W(110), with half a layer of O in threefold hollows (2×1), reaction Hf(NEtMe)4 → C12H31HfN4* + H* (by C-H scission, on the surface's metal atoms; Hf(NEtMe)4 = tetrakis(ethylmethylamido)hafnium), 1.13 nm² cell, gas at 10 Pa by transition-state theory on r2SCAN+rVV10 (remark: this method missed its lab check on sticking probabilities; assumes that the H is carried off; crowded by its periodic images; with estimated vibrations) -> log10 of the net rate per site in s⁻¹ at 150 °C, ignoring competing reactions 4.1, log10 of the net rate per site in s⁻¹ at 250 °C, ignoring competing reactions 4.1, log10 of the net rate per site in s⁻¹ at 350 °C, ignoring competing reactions 4.0, log10 of the net rate per site in s⁻¹ at 450 °C, ignoring competing reactions 4.0
amorphous Al2O3 with 7.2 OH per nm², reaction Mo(CO)6 → Mo(CO)5* + CO at a full inhibitor layer of benzenethiol (bound by PhSH + OH* → C6H5S* + H2O; 2.7 per nm²), less one molecule per cell,, 1.11 nm² cell, gas at 10 Pa by transition-state theory on rev-vdW-DF2//r2SCAN+rVV10 (remark: not checked against measurements; one patch of a glass that a learned potential made; the slab has a lower form; with estimated vibrations) -> log10 of the net rate per site in s⁻¹ at 150 °C, ignoring competing reactions -13.6, log10 of the net rate per site in s⁻¹ at 250 °C, ignoring competing reactions -11.1, log10 of the net rate per site in s⁻¹ at 350 °C, ignoring competing reactions -9.4
a-HfO2 (6.7 OH/nm²), reaction O-H* + RuO4 → O-RuO3(OH)*, 1.19 nm² cell, gas at 10 Pa by transition-state theory on rev-vdW-DF2//r2SCAN+rVV10 (remark: this method missed its lab check on sticking probabilities; a structure isn't fully relaxed; one patch of a glass that a learned potential made; the product can fall back, so it assumes a further step that takes 1 s) -> log10 of the net rate per site in s⁻¹ at 150 °C, ignoring competing reactions -17.4, log10 of the net rate per site in s⁻¹ at 250 °C, ignoring competing reactions -16.7, log10 of the net rate per site in s⁻¹ at 350 °C, ignoring competing reactions -16.3, log10 of the net rate per site in s⁻¹ at 450 °C, ignoring competing reactions -15.9
bare Ru(0001) surface, reaction MeSH → CH3S* + H* (by C-H scission; MeSH = methanethiol), 1.01 nm² cell, gas at 10 Pa by transition-state theory on optB88-vdW//r2SCAN+rVV10 (remark: r2SCAN+rVV10 missed its lab check on sticking probabilities; assumes that the H is carried off; with estimated vibrations) -> log10 of the net rate per site in s⁻¹ at 150 °C, ignoring competing reactions 4.5, log10 of the net rate per site in s⁻¹ at 250 °C, ignoring competing reactions 4.5, log10 of the net rate per site in s⁻¹ at 350 °C, ignoring competing reactions 4.5, log10 of the net rate per site in s⁻¹ at 450 °C, ignoring competing reactions 4.3
bare Cu(111) surface, reaction Ru(dmbd)(CO)3 → Ru(dmbd)(CO)2* + CO* (Ru(dmbd)(CO)3 = tricarbonyl(2,3-dimethylbutadiene)ruthenium) at a full inhibitor layer of 3-hexyne (bound by hexyne → C6H9* + ½ H2; 2.7 per nm²), 1.48 nm² cell, gas at 10 Pa by transition-state theory on optB88-vdW//r2SCAN+rVV10 (remark: not checked against measurements; the product can fall back, so it assumes a further step that takes 1 s; with estimated vibrations) -> log10 of the net rate per site in s⁻¹ at 150 °C, ignoring competing reactions -19.3, log10 of the net rate per site in s⁻¹ at 250 °C, ignoring competing reactions -18.8, log10 of the net rate per site in s⁻¹ at 350 °C, ignoring competing reactions -18.4
clean TiN(100), reaction Ru(EtCp)(dmpd) → Ru(dmpd)* + EtCp* (Ru(EtCp)(dmpd) = (2,4-dimethylpentadienyl)(ethylcyclopentadienyl)ruthenium) at a full inhibitor layer of butylphosphonic acid (bound by BuPO3H2 → PC4H10O3* + ½ H2; 5.6 per nm²), 1.78 nm² cell, gas at 10 Pa by transition-state theory on optB88-vdW//r2SCAN+rVV10 (remark: not checked against measurements; a surface atom is drawn up, over an unknown barrier; from a constrained structure, not a true saddle; its electronic state is in doubt; the final products' energy is unknown; with estimated vibrations) -> log10 of the net rate per site in s⁻¹ at 150 °C, ignoring competing reactions -126.1, log10 of the net rate per site in s⁻¹ at 250 °C, ignoring competing reactions -102.3, log10 of the net rate per site in s⁻¹ at 350 °C, ignoring competing reactions -86.0
a-SiO2 (4.1 OH/nm²), reaction [C4H12NSi]* + Ru(acac)2(CO)2 → [C4H12NSi]Ru(acac)2(CO)* + CO (Ru(acac)2(CO)2 = bis(acetylacetonato)dicarbonylruthenium) at a full inhibitor layer of bis(dimethylamino)dimethylsilane (bound by SiMe2(NMe2)2 + H* → SiC4H12N* + C2H7N; 2.1 per nm²), 1.45 nm² cell, gas at 10 Pa by transition-state theory on rev-vdW-DF2//r2SCAN+rVV10 (remark: not checked against measurements; one patch of a glass that a learned potential made; the slab has a lower form; with estimated vibrations) -> log10 of the net rate per site in s⁻¹ at 150 °C, ignoring competing reactions -23.0, log10 of the net rate per site in s⁻¹ at 250 °C, ignoring competing reactions -19.3, log10 of the net rate per site in s⁻¹ at 350 °C, ignoring competing reactions -16.8
amorphous Si3N4 with surface densities of 4.3 NH2 and 4.3 NH per nm², reaction N-[C4H8O]* + Ru(EtCp)2 → N-Ru(EtCp)* + [C4H8O]EtCp* (Ru(EtCp)2 = bis(ethylcyclopentadienyl)ruthenium) at a full inhibitor layer of butanal (bound by butanal → C4H8O*; 0.9 per nm²), 1.16 nm² cell, gas at 10 Pa by transition-state theory on ωB97M-V//r2SCAN+rVV10 (remark: not checked against measurements; a structure isn't fully relaxed; from a constrained structure, not a true saddle; its edge-sharing tetrahedra may be unusually reactive; one patch of a glass that a learned potential made; the final products' energy is unknown; the slab has a lower form; with estimated vibrations) -> log10 of the net rate per site in s⁻¹ at 150 °C, ignoring competing reactions -63.6, log10 of the net rate per site in s⁻¹ at 250 °C, ignoring competing reactions -51.7, log10 of the net rate per site in s⁻¹ at 350 °C, ignoring competing reactions -43.6
bare Co(0001), reaction Ru(EtCp)2 → Ru(EtCp)* + EtCp* (Ru(EtCp)2 = bis(ethylcyclopentadienyl)ruthenium) at a full inhibitor layer of acetic acid (bound by AcOH → C2H3O2* + ½ H2; 6.8 per nm²), less one molecule per cell,, 1.47 nm² cell, gas at 10 Pa by transition-state theory on r2SCAN+rVV10 (remark: not checked against measurements; from a constrained structure, not a true saddle; the final products' energy is unknown; the inhibitors move aside, over an unknown barrier; with estimated vibrations) -> log10 of the net rate per site in s⁻¹ at 150 °C, ignoring competing reactions -48.3, log10 of the net rate per site in s⁻¹ at 250 °C, ignoring competing reactions -39.3, log10 of the net rate per site in s⁻¹ at 350 °C, ignoring competing reactions -33.2
bare Mo(110) surface, reaction C5H7N2* + H2 → IMe + H* at a full inhibitor layer of 1,3-dimethylimidazol-2-ylidene (bound by IMe → C5H7N2* + ½ H2; 2.6 per nm²), 1.54 nm² cell, gas at 10 Pa by transition-state theory on rev-vdW-DF2//r2SCAN+rVV10 (remark: r2SCAN+rVV10 missed its lab check on layers' densities and losses; a lower path may exist; the loss may only thin the layer; the saddle may be that of another motion) -> log10 of the net rate per site in s⁻¹ at 150 °C, ignoring competing reactions -18.0, log10 of the net rate per site in s⁻¹ at 250 °C, ignoring competing reactions -11.0, log10 of the net rate per site in s⁻¹ at 350 °C, ignoring competing reactions -7.5, log10 of the net rate per site in s⁻¹ at 450 °C, ignoring competing reactions -5.2
a-MoO3 with 4.1 OH/nm² (Mo native oxide model), reaction [C6H6N]* + MoCl5 → Cl* + [C6H6N]MoCl4 at a full inhibitor layer of aniline (bound by aniline + OH* → C6H6N* + H2O; 2.7 per nm²), 1.46 nm² cell, gas at 10 Pa by transition-state theory on rev-vdW-DF2//r2SCAN+rVV10 (remark: not checked against measurements; a structure isn't fully relaxed; from a constrained structure, not a true saddle; one patch of a glass that a learned potential made; with estimated vibrations) -> log10 of the net rate per site in s⁻¹ at 250 °C, ignoring competing reactions -5.3, log10 of the net rate per site in s⁻¹ at 400 °C, ignoring competing reactions -4.2, log10 of the net rate per site in s⁻¹ at 550 °C, ignoring competing reactions -3.5
clean C54-TiSi2(001) surface, reaction Ru(chd)(CO)3 → Ru(chd)(CO)2* + CO* (with further changes of bonds; Ru(chd)(CO)3 = tricarbonyl(1,3-cyclohexadiene)ruthenium), 1.57 nm² cell, gas at 10 Pa by transition-state theory on rev-vdW-DF2//r2SCAN+rVV10 (remark: this method missed its lab check on sticking probabilities; includes a rearrangement of the surface; other bonds change too; the adsorbed molecule has a nearly broken bond; the slab has a lower form; with estimated vibrations) -> log10 of the net rate per site in s⁻¹ at 150 °C, ignoring competing reactions 4.0, log10 of the net rate per site in s⁻¹ at 250 °C, ignoring competing reactions 4.1, log10 of the net rate per site in s⁻¹ at 350 °C, ignoring competing reactions 4.0, log10 of the net rate per site in s⁻¹ at 450 °C, ignoring competing reactions 3.9